Computed values

- INT2 for cleavage of the Si-N bond of the SiCN model cluster SiF3-N(CH3)SiH3 by F⁻ in aqueous solution, 3 further explicit waters, etchant at 1 mol/L, associative path; at this point: adduct: B3LYP-D4/C-PCM interatomic distance r(Si-N) for the bond to the departing group 1.790 Å, length of the new Si-O bond 1.992 Å, angle between the newly bound group and the leaving group at the reaction center 89 °
- third transition state in the aqueous cleavage of the Si-N bond of SiF3-N(SiH3)2 (a cluster model of silicon nitride) by H2O2 (keeping its O-O bond), 3 further explicit waters, etchant at 1 mol/L, associative path; at this point: H transfer: B3LYP-D4/C-PCM interatomic distance r(Si-N) for the bond to the departing group 1.817 Å, modulus of the imaginary frequency ω_i 1003 cm^-1